Computed values

| formula | space group | system | theory | remark | result |
|---|---|---|---|---|---|
| gas-phase dissociation MoCp(CO)2(NO) → Mo(CO)2(NO) + Cp | - | - | ωB97M-V//ωB97X-D3(BJ) | not checked against measurements; the double hybrid and the other functionals disagree | bond dissociation energy (BDE) at 0 K 5.12 eV |
| F₂ on a-Al₂O₃ with 7.2 F per nm² | - | 0.90 intact molecules per nm² | r²SCAN+rVV10 | one small patch, and a learned potential made the glass; the surface is metastable, as it has a lower form; at best metastable, as a reacted form is lower in r2SCAN+rVV10 | shortest bond from adsorbate F to surface Al 2.07 Å; maximum change in F–F bond length upon adsorption 0.054 Å |
| elementary step SiH₃N(CH₃)₂* + * → SiH₂N(CH₃)₂* + H* on NiSi₂(111) with Si termination | - | - | r²SCAN+rVV10//rev-vdW-DF2 | the same calculation in rev-vdW-DF2 missed its lab check | Ea from the adsorbed reactant 0.29 eV; Ea,app (from the gas-phase reactant) -0.77 eV |
| amorphous InGaZnO₄ surface at a coverage of 6.9 OH per nm² | - | surface Zn atom (bonded to 4 O; 2.6 Å below the adsorbate-free surface's top heavy atom) beside the adsorbed product of the step O-H* + O-HfCl3* → (O)2HfCl2* + HCl (earlier: HfCl4 binds at O-H and loses Cl as HCl), surface coverage 0.86 nm⁻² | HSE06 ΔSCF on r²SCAN+rVV10 geometries | its lab check passed, but had no case like this; one small patch, and a learned potential made the glass; the surface is metastable, as it has a lower form; the product may have lower forms | Zn 2p3/2 core-level shift with respect to the substrate line 0.20 eV |
| diamond (C) | - | substitutional vanadium, q = -1, spin state 2S = 2 | r2SCAN | - | V off-site displacement Δr 0.00 Å |
| In substituting for one Si atom at a depth of 2.5 Å in Si-terminated tetragonal MoSi₂(112) | - | - | r²SCAN+rVV10 on rescaled rev-vdW-DF2 geometries | the same calculation in rev-vdW-DF2 missed its lab check on pure metals | substitution energy E_sub with InH₃ gas minus 3/2 H₂ as the In reservoir and solid Si as the Si reservoir 0.44 eV; segregation energy relative to the equivalent site 4.4 Å below the surface (negative if this site is favored) 0.30 eV |
| otherwise H-covered 4H-SiC(0001) with bilayer steps | - | reaction SiCl3CH3(g) → SiCl2CH3* + Cl* (dissociative adsorption; SiCl2CH3 goes to the C atom and Cl to the Si atom) at an atom of a step's edge and the lower terrace's nearest (bare C and bare Si), 2.62 nm² cell | RPBE//r²SCAN+rVV10 | not checked against measurements | pre-reaction adsorption energy, negative when bound 0.53 eV; reaction energy ΔE, separated reactants → product -0.78 eV |
| the Si adatom on Si-terminated B20 RhSi(110) | - | ideal cut, lowest-energy termination | r2SCAN | not checked against measurements | attempt frequency ν0 (Vineyard) across [001] 5.1 THz; absolute value of the imaginary vibrational frequency at the transition state, across [001] 4.0 THz |
| aqueous conversion of [MoO2(C3H2O4)(OH)(H2O)]⁻ (distorted octahedral, singlet, ligand bound by 2 carboxyl O) to [MoO3(C3H3O4)]⁻ (tetrahedral, singlet, ligand bound by 1 carboxyl O, protonated at carboxyl O) | - | balanced by liquid water; ligand, in any protonation state: malonate | LC-ωPBE-D3(BJ)/SMD//B3LYP-D4 with no outer waters | not checked against measurements | change in standard Gibbs free energy at 25 °C 4.2 kJ mol⁻¹ |
| Al | Fm-3m | free-standing 0.46 nm diameter [110] nanowire, 3 atoms per repeat | PBEsol on rescaled r²SCAN geometries | this method missed its lab check on elements' work functions | work function Φ 4.48 eV |
| clean (001)-oriented C54 TiSi₂ surface | - | F atom (in F4Mo; bonded to Mo; one of 2 alike) of reacted MoF6 (split into F4Mo (on Si and Ti) and 2 × F (on Ti)), surface coverage 0.64 nm⁻² | r²SCAN+rVV10 | the thin slab distorts; the surface is metastable, as it has a lower form; other products may be lower | d_F-Mo 1.89 Å; perpendicular height above the outermost heavy atom of the adsorbate-free substrate 2.6 Å |
| otherwise H-terminated Si(110) | - | band of the bend of SiH bonded to three Si (the higher in wavenumber of 2 such; 2 modes per cell) at the reacting site after the step Si2H6(g) → SiH3* + SiH3* (at two bonded surface atoms (bare Ge and bare Ge)), 1.3 nm² supercell | PBEsol | not checked against measurements; the product may have lower forms; rough, from few k-points | IR band intensity per simulation cell (sum over both field directions parallel to the surface) 570 km/mol |